Simulation summary

Formula & Case & Functional & Remark & Result \\
\hline
breaking of the Hf-O bond by HF(aq) in hafnium silicate modeled as the cluster Hf(OSiH3)2(OH)-OSiH3 & 3 further explicit waters, etchant at 1 mol/L, a path on which the metal first binds the new group & r²SCAN-D4/SMD//B3LYP-D4 & this method missed its lab check; includes the metal's uptake of water; the metal may hold too few waters; forms with a further bridge, which can be much lower, were left out & Gibbs energy of the reactant complex relative to the separated reactants (25 °C) -58.1 kJ/mol; Gibbs energy of the first transition state relative to the separated reactants (Hf-F forms, 25 °C) -13.2 kJ/mol; Gibbs energy of the first intermediate relative to the separated reactants (with the bond whole and a new group other than water on the metal, 25 °C) -81.3 kJ/mol; Gibbs energy of the second transition state relative to the separated reactants (3 H transfers, 25 °C) -60.0 kJ/mol; Gibbs energy of the second intermediate relative to the separated reactants (with the bond whole and a new group other than water on the metal, 25 °C) -51.7 kJ/mol; Gibbs energy of the third transition state relative to the separated reactants (Hf-O breaks, 25 °C) -21.3 kJ/mol \\
HCl* on NbSi2(10-12) (Si-terminated) with 5.2 Cl per nm² pre-adsorbed & 1.53 nm² cell & optB88-vdW//rev-vdW-DF2 & the same calculation in rev-vdW-DF2 missed its lab check on clean surfaces & adsorption energy (negative if bound) -0.38 eV; change in adsorption energy from the clean surface (positive if weaker) -0.11 eV \\